Computed values

crystal & symmetry & system & theory & result \\
\hline
CaAl$_4$O$_7$ & C2/c & Fe incorporated on the Al sublattice (Fe$_{\mathrm{Al}}$) (site 2 of 2), site fraction 1/16 & PBEsol+DMFT & maximum PM-phase persistent d-shell moment 4.678 μB; maximum equal-time d-shell moment 4.708 μB \\
MgScIrNi & F-43m & - & PBEsol+DMFT & maximum PM-phase persistent d-shell moment 0.088 μB; maximum equal-time d-shell moment 0.961 μB; quasiparticle mass renormalization 1.199 \\
Fe$_2$NiB (010) & Pnma & 9.8 Å thick film & PBEsol+DMFT & maximum PM-phase persistent d-shell moment 2.423 μB; maximum equal-time d-shell moment 2.653 μB \\
Zn$_2$Cr$_3$AlSe$_8$ & R$\bar{3}$m & neutral Se vacancy (V$_{\mathrm{Se}}$) (next to 1 Al, 2 Cr and 1 Zn), supercell size: 28 atoms & PBEsol+DMFT & maximum PM-phase persistent d-shell moment 3.988 μB; maximum equal-time d-shell moment 4.090 μB \\